DFT results

1. Tl2LiGaF6 [Fm-3m]: PET-MAD-S 1.6 (machine-learned potential) mean atomic volume 13.7 Å³/atom
2. Mg5Ag6Pb [Immm]: r²SCAN+SOC calculated bandgap 0.00 eV
3. FePSe [P2_1/c], uniaxial strain ε = -0.75% along [001]: GGA-PBEsol mean atomic volume 14.1 Å³/atom
4. Al3InP4S12Se4 [P1], in the Al3GaP4S12Se4 lattice: HSE optical absorption threshold at 10 per micron 4.040 eV, reflectance R at λ = 589 nm 17.20 %, index of refraction n for 589 nm light 2.417, optical extinction coefficient at a wavelength of 589 nm 0.000, index of refraction n for 193 nm light 2.376, optical extinction coefficient at a wavelength of 193 nm 1.650
5. CsMnO2 [Fd-3m]: HLE17 DOS within ~0.2 eV of E_F 0.300 states/eV per atom, spin polarization near the Fermi level 100 %, largest atomic spin magnetic moment 3.863 μB
6. PbCu2SiTe4 [I222], in the BaCu2SiTe4 lattice: DFT-LDA calculated bandgap 0.40 eV
7. Fe7Pb [I4/mmm]: PBEsol+DMFT largest persistent d-electron local moment in the paramagnet 2.388 μB, max. instantaneous d moment 2.629 μB
8. Ba4Pd4Li3CdZn4 [R3m]: r²SCAN stiffness matrix element C33 47.63 GPa, stiffness matrix element C44 9.89 GPa, Poisson's ratio ν_H in the Hill approximation 0.345, isotropic aggregate V_P 3.188 km/s, S-wave velocity of the polycrystalline material 1.552 km/s, elastic Debye temperature θ_D 177.5 K
9. NbRh2 [P6_3/mmc]: GGA-PBEsol E_form -0.21 eV atom⁻¹
10. Zr3ZnP [Cmcm], on the lattice of Zr3SiP: HSEsol DOS within ~0.2 eV of E_F 0.639 states/eV per atom
11. W3VS2Se4Te2 [P3m1]: r²SCAN+D3(BJ) largest atomic spin magnetic moment 1.077 μB
12. Li2SiSeO6 [R3]: GGA-PBEsol hole conductivity effective mass (directional harmonic mean) 2.974 m0, Hill shear modulus 54.95 GPa, E_VRH 139.9 GPa, stiffness matrix element C11 336.7 GPa, stiffness matrix element C12 110.7 GPa
13. PbGe2SSe2 [Imm2]: r²SCANh optical absorption threshold at 10 per micron 1.751 eV, reflectance R at λ = 589 nm 48.61 %, index of refraction n for 589 nm light 5.135, optical extinction coefficient at a wavelength of 589 nm 1.526, index of refraction n for 193 nm light 1.150, optical extinction coefficient at a wavelength of 193 nm 2.161
14. CsKRhF6 [P3m1]: PET-OMat-S (machine-learned potential) (remark: doubtful: it relaxed to a cell whose proportions differ from the given one's by over 8%) mean atomic volume 19.0 Å³/atom
15. InCoSb [F-43m]: SevenNet-0 (machine-learned potential) incompressibility 104 GPa
16. Zr4Ru2NiGa [R-3m], uniaxial strain ε = +1.6% along [0001]: GGA-PBEsol DOS within ~0.2 eV of E_F 0.783 states/eV per atom, E(ε) − E(0) 1.289 meV per atom, uniaxial stress σ (positive in tension) 1.539 GPa
17. Sr4PbTe5 [I4/mmm]: GGA-PBEsol electron effective mass m* 0.17 m0
18. MoWN4 [P-6m2], +2% biaxial strain in the (11-20) plane: r²SCAN mean atomic volume 9.8 Å³/atom
19. Rh2NiSe6 [C2/m]: GGA-PBEsol mean Ni-site bond distance (CN = 6) 2.414 Å
20. LuPt2Al [Fm-3m], in the ScPt2Al lattice: BEEF-vdW DOS within ~0.2 eV of E_F 0.415 states/eV per atom, ⟨v_F⟩ 8.153 10⁵ m/s
21. Hf2MnPt9 [P4/mmm]: r²SCAN stiffness matrix element C13 193.5 GPa, stiffness matrix element C33 334.4 GPa, stiffness matrix element C44 128.3 GPa, largest atomic spin magnetic moment 4.288 μB, Poisson's ratio ν_H in the Hill approximation 0.317, isotropic aggregate V_P 4.426 km/s
22. Ir4CoAl5 [P4/mmm], -1.2% biaxial strain in the (001) plane: PBEsol+DMFT largest persistent d-electron local moment in the paramagnet 0.353 μB, max. instantaneous d moment 1.361 μB, ratio of the quasiparticle effective mass to the band mass 1.388
23. NpIr2Si2 [P4/nmm], uniaxial strain ε = +2.25% along [001]: GGA-PBEsol (remark: not the ground state) net spin moment 0.69 Bohr magnetons per atom
24. Ga2TeS [R3m], -1% uniaxial strain along [1-100]: PBEsol+D3(BJ) E(ε) − E(0) 0.656 meV per atom, uniaxial stress σ (positive in tension) -0.792 GPa
25. NbWB2 [Amm2]: AM05 E_form -0.69 eV atom⁻¹
26. Y4InGaN2 [P-6m2]: r²SCAN DOS within ~0.2 eV of E_F 0.504 states/eV per atom, Hill shear modulus 55.12 GPa, E_VRH 138.1 GPa, stiffness matrix element C11 162.6 GPa, stiffness matrix element C12 56.81 GPa, stiffness matrix element C13 58.99 GPa
27. β-Ge3N4, ε_biax = +1% in the (11-20) plane: HSE calculated lowest direct band-gap energy E_dir 3.716 eV, E(ε) − E(0) 2.686 meV per atom, ⟨σ_∥⟩ (tension positive) 3.626 GPa
28. Nb3Au2 [I4/mmm], ε_biax = +1% in the (001) plane: TM DOS within ~0.2 eV of E_F 0.670 states/eV per atom
29. C3H20N4Se10 [Fmm2]: DFT-LDA (remark: doubtful) hole conductivity effective mass (directional harmonic mean) 2.874 m0
30. LaVMnP2 [I-4m2]: RPA@PBEsol (remark: doubtful: it includes the strain energy of another functional's geometry) E_form -0.97 eV atom⁻¹
31. Co6PtNi5 [Immm]: EAM (force field) (remark: without LO-TO splitting) maximum zone-center phonon frequency (no LO-TO splitting) 310 cm-1
32. C14H24Ge2 [C2/m]: r²SCAN+D3(BJ) calculated bandgap 4.86 eV